Computed values

compound, space group, case, theory, remark, result
SrGeSe3 (001) surface, C2/m, 18.8 Å slab, r2SCAN+D3(BJ), -, VBM depth below vacuum 5.14 eV
Ag2PdSn (11-20) surface, P-6m2, 7.5 Å slab, GGA-PBEsol, -, WF 4.42 eV
Pt5Pd2Zn, I4/mmm, "Ir substituting for Pt (next to 8 Pt and 4 Zn), 1 in 25", BLYP, doubtful: it includes the strain energy of another functional's geometry, energy of substitution 0.35 eV
Ca2PtO4, Pbam, -, r2SCAN+D3(BJ), -, theoretical largest Eg near the Fermi energy 1.416 eV; theoretical energy separation between the highest filled and lowest empty states 1.416 eV
PdNi6 (11-20) surface, R-3m, 5.0 Å slab, LDA, -, net magnetization 0.65 μB/atom
RuNi8, I4/mmm, -, HSE06, -, theoretical VBM–CBM gap 0.00 eV
CoVO4 (001) surface, C2/m, 11.8 Å slab, PBEsol+U, -, VBM depth below vacuum 6.32 eV
PbSnSSe, P2/m, "point defect Pb_i^0, relative to the pure elements, supercell of 32 atoms", rMS-RPBEl, doubtful: it includes the strain energy of another functional's geometry, energy of formation 2.63 eV